formula; symmetry; system; theory; result
strontium disilicide (SrSi2); #164; -; DFT (r2SCAN); "density of states within about 0.4 eV of the Fermi level 0.187 states/eV per atom; shear modulus (Hill average) 39.07 GPa; Young's modulus (Hill average) 96.38 GPa; elastic constant C11 137.9 GPa; elastic constant C12 46.88 GPa; elastic constant C13 31.30 GPa"
Al6IrNiRh4; #139; -; hybrid DFT (HSE06); "density of states within about 0.4 eV of the Fermi level 0.260 states/eV per atom; shear modulus (Hill average) 102.0 GPa; Young's modulus (Hill average) 264.1 GPa; elastic constant C11 371.9 GPa; elastic constant C12 124.9 GPa; elastic constant C13 145.4 GPa"
Ni2CoRuSi8; #123; -; DFT-PBEsol; "density of states within about 0.4 eV of the Fermi level 0.331 states/eV per atom; shear modulus (Hill average) 54.72 GPa; Young's modulus (Hill average) 148.3 GPa; elastic constant C11 200.7 GPa; elastic constant C12 149.4 GPa; elastic constant C13 154.8 GPa"
Ge4As7N; #146; with the lattice vectors of Si4As7N; DFT (r2SCAN); density of states within about 0.4 eV of the Fermi level 0.228 states/eV per atom